Calculated properties

cubic diamond (carbon), point defect Cd_C, charge 0, spin 1, about C3v symmetry, nucleus: C with 3 C at 1.49 Å and 1 Cd at 1.89 Å, 3.15 Å from the atom with the most spin / PBEsol on HSE06 geometries / isotropic ¹³C hyperfine coupling a -1.00 MHz / axial ¹³C hyperfine coupling b (A∥ = a + 2b) 1.90 MHz / net spin on the atom (in its Voronoi cell) 0.046 electrons
zincblende silicon carbide, point defect Cu_Si, 3C polytype, charge -2, spin 1/2, about C1 symmetry, nucleus: C with 3 Si at 1.81 to 1.83 Å and 1 Cu at 2.02 Å, 2.02 Å from the atom with the most spin / PBEsol on HSE06 geometries / isotropic ¹³C hyperfine coupling a 17.1 MHz / axial ¹³C hyperfine coupling b (A∥ = a + 2b) 11.3 MHz / net spin on the atom (in its Voronoi cell) 0.122 electrons